Simulation summary

* ordinary-density a-SiO2 constructed with a bond-switching algorithm, one H2 molecule, at one cell's bottleneck, in a ring of 8 Si and 8 O atoms, centred 2.12 Å from the nearest atom of the undisturbed glass, closest contact H to O 2.41 Å: rev-vdW-DF2 on r2SCAN+rVV10 geometries (remark: the same calculation in r2SCAN+rVV10 missed its lab check on average over such films; the glass is a bond-switching model) barrier to permeation (highest point of the easiest path through the glass, relative to the free gas) 0.33 eV, barrier to diffusion (highest point of the easiest path through the glass, relative to the lowest site) 0.43 eV